Computed values

Crystal  Space group  System  Method  Remark  Theoretical energy band gap [eV]
Ba2HgMgO4  No. 10  -  r²SCAN  -  2.35
C18H14O2Se2  No. 2  ε_biax = -0.75% in the (010) plane  GW (G0W0 from HSE06)  -  2.12
BCuSSe  No. 9  ε_biax = +0.8% in the (100) plane  LDA  -  1.31
NbNi4Co  F-43m  -  HSE06  -  0.00
CsPo  No. 55  -  B3PW91  -  1.81
ScRh5Sb  P4/mmm  on the lattice of ScPd5Sb  HSE06  -  0.00
Cd3HgSTe3  R3m  on the lattice of Pb3HgSTe3  HSE06  doubtful: a control may not isolate what it is meant to, or may not be quite as described  0.00
Ag2Mn2NiO6  No. 146  at 6 GPa  PBEsol  -  0.74